## amorphous In-Ga-Zn-O (In:Ga:Zn = 1:3:6), nearest metal to an H on metal at an O vacancy holding one H (charge -1; with two electrons trapped on metals)
LAK ΔSCF on r2SCAN geometries results
remark: not checked against measurements; a learned potential made the glass; without the cell's charged background, about 0.2 eV higher per unit of positive charge; most sites may ionize in a larger cell; most sites are probably less stable than at charge +1
mean Ga 2p core-level binding-energy shift over 11 Ga sites (relative to the Ga mean in the defect-free film): 0.06 eV
ΔE_B(Ga 2p) relative to the Ga average in the defect-free film (minimum of 11 Ga sites): -0.31 eV
E_b(Ga 2p, highest of 11 Ga sites) − E_b(Ga 2p, defect-free film mean): 0.50 eV

## monoclinic O₂Zr, V_O-Si_Zr associate, charge 0, on the O site with 3 Zr at 2.05 to 2.16 Å, atom: Zr with 6 O at 2.02 to 2.18 Å, 2.2 Å from the defect
r2SCAN results
Zr Bader charge q (ground state): 2.61 e
defect-induced change in the Bader charge on zirconium: -0.05 e

## SiMe3(NMe2) adsorbed on Ge(100)-(2×1), with one SH and one H on each dimer, and every SH on the same side of the row, coverage 0.78 per nm², reacted: SiC5H16N (with H from the surface, unbound)
RPBE-D3//r2SCAN+rVV10 results
remark: not checked against measurements; other products may be lower
ΔE_ads, reactive, from the gas phase (exothermic < 0): -0.78 eV

## wurtzite GaN (P63mc), P on N's site next to interstitial F, net spin 0 μB at charge +3 and 1 μB at charge +2, in a metastable form at charge +2
HISS results
remark: it has rearranged away from the named sites; one charge is never the lowest (negative U); such values missed their lab check
reorganization energy in charge state +3, from the optimized geometry of charge state +2: 1.32 eV
Huang–Rhys factor S for relaxation in charge state +3 from the geometry of charge state +2: 50
ħω_eff, charge state q = +3, along the +3/+2 configuration coordinate: 24 meV
ħω_eff, charge state q = +2, along the +3/+2 configuration coordinate: 26 meV
spectral width of the emission at T = 0 K (h⁺ capture, initial q = +2): 0.48 eV

## C (Fd3̄m), O_C-Al_C associate, charge -2, spin 1/2, about C1 symmetry
HSE06 results
integrated spin density summed over all Al sites: 0.01 electrons
integrated spin density summed over all C sites: 0.88 electrons
integrated spin density summed over all O sites: 0.12 electrons

## the reaction Ir(acac)(CO)2* → Ir(CH3C(O)CC(CH3)O)(CO)2* + H* on Ir(211) precovered with 4.4 Al per nm², 1.82 nm² cell, acac: acetylacetonate
RPBE//rev-vdW-DF2 results
remark: an adsorbed state may be short-lived; only an estimate, as no saddle converged
E_TS − E_IS, with the adsorbed reactant as initial state: 0.95 eV

## bare Au(111), ordered monolayer of the amine C4H11N (R-NH2 → RNH2*, R = butyl), 3.92 molecules per nm², 2 per cell
r2SCAN+rVV10 on rev-vdW-DF2 geometries results
remark: not checked against measurements; without the herringbone reconstruction
bare-surface work function Φ_0: 5.30 eV

## Rh(acac)(CO)₂* → Rh(CO)₂* + acac* step on Rh(111) with 6.4 CH₃ per 100 Å² preadsorbed, 1.57 nm² cell, acac: acetylacetonate
harmonic transition-state theory on RPBE//rev-vdW-DF2 results
remark: any barrier to entering the layer is left out; DFT didn't follow the whole path; may be too fast, as any rise to the separated fragments isn't counted
log10 of the probability of reaction per impinging gas molecule at 300 °C, provided the layer does not block it: -42.4

## A-La₂O₃, Ti_La center, charge +2, spin 1/2, about Cs symmetry, nucleus: Ti with 4 O at 1.82 to 1.84 Å, part of the defect, 3.32 Å from the atom with the most spin
HSE06 results
remark: transition-metal guests' couplings missed their lab check
isotropic hyperfine parameter a for ⁴⁷Ti: 0.77 MHz
axial component of the ⁴⁷Ti hyperfine tensor, (A∥ − a_iso)/2: -0.09 MHz

## the aqueous cleavage of the Si-O bond of Si(OH)2F-OH by H3PO4 with H3O⁺, 3 further explicit waters, etchant at 1 mol/L, its parts already together, associative path
r2SCAN-D4/SMD//B3LYP-D4 results
remark: this method missed its lab check; the change with temperature is unreliable
log10 of the per-bond transition state theory rate in s⁻¹ at 80 °C with 1 M preformed etchant complex: 4.2
log10 of the per-bond transition state theory rate in s⁻¹ at 160 °C with 1 M preformed etchant complex: 3.8

## a Si dangling bond (backed by two Si and one O) near the interface of Al2O3 on Si(001), 0.6 Å into the Si from interface 2, the lower (001) face of Si against Al2O3, total charge 0, reaction: Si-H + H′2 → Si-H′ + HH′
HSE06 results
remark: one path at one site in one model; this method missed its lab check
initial-state energy relative to the isolated neutral passivated site and gas-phase H₂: 0.25 eV
transition state (TS) energy with the non-interacting neutral passivated defect and H₂ gas molecule as the reference: 2.29 eV
energy of the final state with respect to the neutral passivated site alone and a free H₂ molecule: 0.23 eV

## amorphous In-Ga-Zn-O (In:Ga:Zn = 1:4:1), Zn atom (bonded to 5 O at 1.99 to 2.17 Å), defect-free, quenched sample 7
HSE06 on r2SCAN geometries results
remark: such values missed their lab check; a learned potential made the glass; the sign means little, as η is near 1
C_Q (e²qQ/h) of ⁶⁷Zn: -8.9 MHz

## baddeleyite-type HfO₂, Sn_Hf-Mg_Hf associate, charge -2, atom: Mg with 7 O at 2.01 to 2.51 Å, part of the defect
r2SCAN ΔSCF results
remark: such values missed their lab check, which had only other elements; the frozen core may make Mg's shifts 10 to 20% too large
ΔE_B(Mg 2p) relative to Mg_Hf (q = -2): 0.01 eV
initial-state term of ΔE_B(Mg 2p) (reference: Mg on the Hf site, defect charge -2): 0.02 eV
final-state relaxation contribution to the Mg 2p BE shift (reference: Mg on the Hf sublattice at charge -2): -0.01 eV

## reaction of the OH⁻ anion with AlCl₂(H₂O)–NH₂ (model compound for AlN) that cleaves the Al–N linkage in water, 3 further explicit waters, etchant at 1 mol/L, hydrolysis
ωB97M-V/SMD//B3LYP-D4 results
remark: this method missed its lab check; the change with temperature is unreliable; the metal has fewer neighbors than in many solids, so may react far more easily than its film; the metal may hold too few waters; ωB97M-V's barriers on metals are below measured ones
maximum Gibbs energy rise from the reactants or any minimum to a later transition state at 80 °C: 29.5 kJ mol⁻¹
log10 of the per-bond transition state theory rate in s⁻¹ at 80 °C in 1 M etchant: 8.5

## cyclo[CH₂CH₂CH₂CHCH] adsorbed on Al/Cu-terminated η2-CuAl(001) (axes b < c < a)
optB88-vdW//rev-vdW-DF2 results
remark: the same calculation in rev-vdW-DF2 missed its lab check
E_ad (negative = bound): -1.43 eV
formation energy ΔE_f with respect to gaseous CH₄ and H₂: 3.37 eV

## reaction in which HF₂⁻ cleaves the Zr–N bond of ZrF₃-NHZr(OH)₃, a model fragment of an oxidised zirconium nitride surface, in an aqueous medium, 3 further explicit waters, etchant at 1 mol/L, a path on which the metal first binds the new group
ωB97M-V/C-PCM//B3LYP-D4 results
remark: this method missed its lab check; the change with temperature is unreliable; the metal has fewer neighbors than in many solids, so may react far more easily than its film; the metal may hold too few waters; ωB97M-V's barriers on metals are below measured ones; forms with a further bridge, which can be much lower, were left out
log10 of the per-bond transition state theory rate in s⁻¹ at 80 °C in 1 M etchant: 4.3

## iron adatom on tungsten (100)
r2SCAN+rVV10 results
remark: this method missed its lab check on metal adatoms; the program warned about an electronic state; the slab's magnetism may be an artefact
ΔE_ads from the free atom (negative = exothermic): -4.926 eV

## Mg3CdTe4 (P-43m), Mo on Mg's site, an ordered alloy
HSE06 results
remark: spin-orbit coupling matters here, and is left out; less sure for a partly filled d or f shell; the host's gap may be too narrow
(2+/+) thermodynamic transition level above the valence band edge: 0.54 eV
(2+/+) thermodynamic transition level below the conduction band edge: 2.22 eV
(+/0) thermodynamic transition level above the valence band edge: 1.22 eV
donor ionization energy (+/0): 1.53 eV
acceptor ionization energy (0/−): 2.14 eV
(0/−) thermodynamic transition level below the conduction band edge: 0.61 eV

## zinc-blende InP (F-43m), S on P's site next to a vacancy of In, in its lowest form at each charge
r2SCAN results
remark: the spin is unsure
defect relaxation volume for q = 0: -13.1 Å³
lowest (most negative or least positive) strain derivative of the formation energy among defect orientations, (001) biaxial tension, q = 0: 51 meV/%
biaxial strain coefficient of the defect formation energy ((001) plane, tensile positive), highest value over all orientations, charge state 0: 51 meV/%
strain derivative of the defect formation energy for uniaxial stress along [110] (tensile strain positive), charge state 0, minimum over defect orientations: 2 meV/%
rate of change of the formation energy with uniaxial-stress tensile strain along [110], q = 0, highest value over orientations: 48 meV/%

## Ba-Nb co-doped m-Hf₀.₅Zr₀.₅O₂ (P21/c), 6.25 cat% Ba and 12.5 cat% Nb, stress-free, one quasi-random Hf13Zr13Nb4Ba2O64 cell
r2SCAN+rVV10 results
remark: the monoclinic phase is strongly distorted
density (ρ): 7.483 g/cm³
effective infrared-active mode frequency: 314 cm-1

## amorphous In-Ga-Zn-O (In:Ga:Zn = 10:1:1), Ga atom (bonded to 4 O at 1.80 to 1.87 Å), defect-free, quenched sample 6
r2SCAN results
remark: such values missed their lab check; a learned potential made the glass
C_Q(⁷¹Ga): 15.4 MHz
η (EFG): 0.31

## amorphous In-Ga-Zn-O (In:Ga:Zn = 1:3:2), O atom (bonded to 1 In and 2 Ga at 1.85 to 2.15 Å), defect-free, quenched sample 6
HSE06 on r2SCAN geometries results
remark: such values missed their lab check; a learned potential made the glass
C_Q(¹⁷O): 5.13 MHz

## the aqueous cleavage of the Si-O bond of Si(OH)3-OGe(OH)3 (a cluster model of SiGe's oxide) by H3PO4 with H3O⁺, 3 further explicit waters, etchant at 1 mol/L, its parts already together, associative path
r2SCAN-D4/SMD//B3LYP-D4 results
remark: this method missed its lab check; in ωB97M-V/SMD it lies below a neighboring minimum, so is no barrier from that side
G_rel of the 1st TS (forming Si–O bond, 25 °C, zero at separated reactants): 43.8 kJ mol⁻¹
Gibbs free energy change from the isolated reactants to transition state 3 (silicon–oxygen bond scission) at 25 °C: 56.2 kJ mol⁻¹

## adsorbate-free Cu(100), C atom (bonded to H, 2 C and Ru; one of 4 alike) of intact adsorbed Ru(EtCp)2, coverage 0.99 per nm²
RPBE ΔSCF on r2SCAN+rVV10 geometries results
remark: its lab check passed, but had no case like this; partly dissociated, with a bond stretched by over 18%; a charge-transfer final state, so the main line may lie higher
C 1s core-level binding energy relative to E_F (calibrated against one experimental peak): 284.83 eV